Mo((CH3)3CN)2Cl2 adsorbed on Mo(110) precovered with 9.1 O per nm², slab cell with a surface area of 1.75 nm² by RPBE//rev-vdW-DF2 (remark: the same calculation in rev-vdW-DF2 missed its lab check on clean surfaces; an adsorbed state may be short-lived; it may split as it lands) -> surface binding energy of the adsorbate, E_b (negative if bound) -0.43 eV, adsorption energy penalty vs. the clean surface (positive = weaker binding) 1.89 eV
BCl3 adsorbed on GaN(0001) with 3/4 ML Cl (three Cl per four top Ga atoms), molecular adsorption, coverage 0.95 nm⁻² by rev-vdW-DF2//r²SCAN+rVV10 (remark: not checked against measurements; distant slab atoms move, so it may depend on the cell's size; the slab has an unscreened polarization field) -> adsorption energy, negative when adsorption is favourable -0.28 eV
CoCp(CO)2 adsorbed on Si-terminated CoSi2(111) precovered with 3.4 (Cp) per nm², slab cell with a surface area of 1.49 nm² by RPBE//rev-vdW-DF2 (remark: the same calculation in rev-vdW-DF2 missed its lab check on clean surfaces; the search may have missed a lower arrangement of the layer) -> surface binding energy of the adsorbate, E_b (negative if bound) 0.43 eV
RuCl2(CO)3(ads) on C2H5-precovered Ru(0001) with a C2H5 areal density of 3.9 × 10^14 cm⁻², slab cell with a surface area of 1.02 nm² by r²SCAN+rVV10//rev-vdW-DF2 (remark: the same calculation in rev-vdW-DF2 missed its lab check on clean surfaces) -> surface binding energy of the adsorbate, E_b (negative if bound) -4.74 eV
SiH2Cl2_ads on rhodium (100) by optB88-vdW//rev-vdW-DF2 (remark: the same calculation in rev-vdW-DF2 missed its lab check; some starts fell apart, so it may be short-lived) -> surface binding energy of the adsorbate, E_b (negative if bound) -0.70 eV, formation energy relative to HCl(g), SiH4(g) and H2(g) -2.35 eV